Calculated properties

According to DFT (LDA), hexagonal Cd2ZnS3 (10-10) (No. 186) (10.4 Å film) has an ionization potential (IP) of 6.06 eV.